crystal	symmetry	system	theory	remark	result
ordered Mg<sub>0.5</sub>Zn<sub>0.5</sub>Se	P-4m2, No. 115	molybdenum dopant on a magnesium site (Mo<sub>Mg</sub>), ordered phase of the alloy	r²SCAN+rVV10 with HSE06 band edges	less sure for a partly filled d or f shell; the host's gap may be too narrow	(2+/+) CTL above the VBM 1.20 eV; (2+/+) CTL below the CBM 1.74 eV; (+/−) CTL above the VBM 2.30 eV; (+/−) CTL below the CBM 0.64 eV
one extra Mn atom in porous carbon-doped silicon oxide (SiCOH) with two methyl groups for each three Si	-	averaged over the lowest-energy site in each cell	PBEsol on r²SCAN geometries	not checked against measurements; the glass is a bond-switching model	(2+/+) CTL above the VBM 2.58 eV; (+/0) CTL above the VBM 2.62 eV
β-Si<sub>3</sub>N<sub>4</sub>	-	hafnium–carbon complex (Hf<sub>Si</sub>–C<sub>Si</sub>), total spin moment of 1 μB in the +1 charge state and 0 μB in the 0 charge state, with a metastable structure in the 0 charge state	DD-r²SCAN	-	(+/0) CTL above the VBM 1.66 eV; (+/0) CTL below the CBM 5.29 eV
ferroelectric NbLiO<sub>3</sub>	-	lead dopant on a lithium site (Pb<sub>Li</sub>)	G0W0@r²SCAN + r²SCAN relaxation energies	spin-orbit coupling matters here, and is left out; the host's gap is unsure; not converged with the cell's size; not checked against measurements	(3+/+) CTL above the VBM 2.63 eV
sphalerite ZnSe	-	titanium dopant on a zinc site (Ti<sub>Zn</sub>), total magnetic moment 0 μB for q = +2 and 1 μB for q = +1	HISS	this method missed its lab check	(2+/+) CTL above the VBM 0.07 eV; (2+/+) CTL below the CBM 2.79 eV
cubic Y<sub>2</sub>O<sub>3</sub>	-	nitrogen dopant on an oxygen site (N<sub>O</sub>), total magnetic moment 2 μB for q = +3 and 1 μB for q = +2	HISS	it has rearranged away from the named sites; one charge is never the lowest (negative U); this method missed its lab check	(3+/2+) CTL above the VBM 1.68 eV; (3+/2+) CTL below the CBM 4.74 eV
interstitial W solute atom in hydrogenated amorphous silicon carbonitride SiCN:H (21% H)	-	averaged over the lowest-energy site in each cell	PBEsol on r²SCAN geometries	not checked against measurements; the glass is a bond-switching model; the guest binds to a flaw of the glass in some cells	(2+/+) CTL above the VBM 0.28 eV; (+/0) CTL above the VBM 0.70 eV
monoclinic HfO2	P21/c	Nb on Hf's site next to interstitial H, net spin 1 μB at charge -1 and 2 μB at charge -2, in a metastable form at charge -1	DD-r²SCAN	the pair isn't bound at some charges	(−/2−) CTL above the VBM 5.09 eV; (−/2−) CTL below the CBM 1.49 eV
an extra Ni atom in amorphous Y2Si2O7	-	mean over cells' lowest sites	HSE06 on r²SCAN geometries	not checked against measurements; a learned potential made the glass	(3+/2+) CTL above the VBM 0.58 eV; (2+/+) CTL above the VBM 3.27 eV; (+/−) CTL above the VBM 4.15 eV
rhombohedral Bi<sub>2</sub>Te<sub>3</sub>	-	bromine dopant on a tellurium site (Br<sub>Te</sub>), Wyckoff 3a site, 6-fold coordinated by Bi, mean neighbour distance 3.27 Å	HSE06 + a hydrogenic model with r²SCAN's band mass	spin-orbit coupling matters here, and is left out; this method missed its lab check	(+/0) CTL above the VBM 0.86 eV; (+/0) CTL below the CBM 0.00 eV
ordered Ga<sub>0.5</sub>Al<sub>0.5</sub>Sb	P-4m2, No. 115	arsenic in an interstitial position (As<sub>i</sub>), ordered phase of the alloy	r²SCAN+rVV10 with HSE06 band edges	a lower state may be missing; spin-orbit coupling matters here, and is left out; a charge may not be stable	(+/0) CTL above the VBM 0.47 eV; (+/0) CTL below the CBM 0.63 eV; (0/−) CTL above the VBM 0.55 eV; (0/−) CTL below the CBM 0.54 eV
stibnite Sb<sub>2</sub>S<sub>3</sub>	Pnma, No. 62	boron dopant on an antimony site (B<sub>Sb</sub>), Wyckoff position 4c, coordinated by 6 S at an average distance of 2.84 Å	DD-RSH-CAM	a lower state may be missing	(0/2−) CTL above the VBM 1.42 eV; (0/2−) CTL below the CBM 0.40 eV
rhombohedral BaTiO3	R3m	interstitial P	HSE06	a lower state may be missing; the host's gap is unsure; this method missed its lab check	(3+/2+) CTL above the VBM 3.60 eV; (3+/2+) CTL below the CBM 0.56 eV; (2+/−) CTL above the VBM 3.74 eV; (2+/−) CTL below the CBM 0.42 eV
an extra Rh atom in amorphous Zr2Al2O7	-	mean over cells' lowest sites	HSE06 on r²SCAN geometries	not checked against measurements; a learned potential made the glass	(3+/2+) CTL above the VBM 2.02 eV; (2+/+) CTL above the VBM 2.44 eV; (+/−) CTL above the VBM 3.78 eV
ZrO<sub>2</sub>	Pca2<sub>1</sub>, No. 29	barium dopant on a zirconium site (Ba<sub>Zr</sub>)	HSE06	the host's gap may be too narrow	(0/2−) CTL above the VBM 1.59 eV; (0/2−) CTL below the CBM 3.93 eV
quartz (SiO<sub>2</sub>)	P3<sub>2</sub>21, No. 154	fluorine–carbon complex (F<sub>O</sub>–C<sub>O</sub>), total magnetic moment 1 μB for q = 0 and 0 μB for q = -1	HSE06	-	(0/−) CTL above the VBM 4.45 eV; (0/−) CTL below the CBM 3.37 eV